Task: estimate the r²SCAN result for monoclinic titanium gallium carbide (Ti<sub>6</sub>GaC<sub>3</sub>) (No. 11).
Answer: average QTAIM charge of Ti 1.30 e, average QTAIM charge of Ga -1.42 e and average QTAIM charge of C -2.13 e

Task: estimate the r²SCAN result for rhombohedral intermetallic Sc<sub>3</sub>Ru<sub>4</sub>In (No. 166).
Answer: average QTAIM charge of Sc 1.50 e, average QTAIM charge of Ru -1.20 e and average QTAIM charge of In 0.31 e

Q: What does r²SCAN give for Zr2PdBe2 (P4/mbm)?
A: The average QTAIM charge of Zr is 1.34 e and the average QTAIM charge of Pd is -2.17 e.

Task: estimate the r²SCAN result for tetragonal intermetallic CrPd<sub>9</sub>Sn<sub>2</sub> (No. 123).
Answer: average QTAIM charge of Cr 1.02 e, average QTAIM charge of Pd -0.31 e and average QTAIM charge of Sn 0.88 e

Q: What does r²SCAN give for hexagonal yttrium palladium phosphide (Y<sub>2</sub>Pd<sub>6</sub>P<sub>3</sub>) (No. 189)?
A: The average QTAIM charge of Y is 1.84 e, the average QTAIM charge of Pd is -0.37 e and the average QTAIM charge of P is -0.48 e.

Q: What does r2SCAN+U give for trigonal cobalt palladium iridium oxide (CoPdIrO<sub>6</sub>) (No. 163)?
A: The average QTAIM charge of Co is 1.53 e, the average QTAIM charge of Pd is 1.53 e, the average QTAIM charge of Ir is 2.23 e and the average QTAIM charge of O is -0.88 e.

Task: estimate the r²SCAN result for Mn4Pt15Ga (P4/mmm).
Answer: average QTAIM charge of Mn 1.13 e, average QTAIM charge of Pt -0.37 e and average QTAIM charge of Ga 1.00 e

Q: What does r²SCAN give for hexagonal Co (No. 191)?
A: The average QTAIM charge of Co is 0.00 e.

Q: What does r²SCAN give for tetragonal intermetallic YSc<sub>3</sub>Ag<sub>4</sub> (No. 123)?
A: The average QTAIM charge of Y is 1.56 e, the average QTAIM charge of Sc is 1.55 e and the average QTAIM charge of Ag is -1.55 e.

Task: estimate the r²SCAN result for hexagonal zirconium iron gallium germanide (Zr<sub>3</sub>Fe<sub>3</sub>GaGe<sub>2</sub>) (No. 189).
Answer: average QTAIM charge of Zr 1.47 e, average QTAIM charge of Fe -0.18 e, average QTAIM charge of Ga -0.80 e and average QTAIM charge of Ge -1.52 e

Task: estimate the r2SCAN+U result for Ba4LaPu3O12 (C2/m).
Answer: average QTAIM charge of Ba 1.58 e, average QTAIM charge of La 2.09 e, average QTAIM charge of Pu 2.45 e and average QTAIM charge of O -1.31 e

Task: estimate the r²SCAN result for Na3Pr(BO3)2 (P21/c).
Answer: average QTAIM charge of Na 0.88 e, average QTAIM charge of Pr 2.26 e, average QTAIM charge of B 2.38 e and average QTAIM charge of O -1.61 e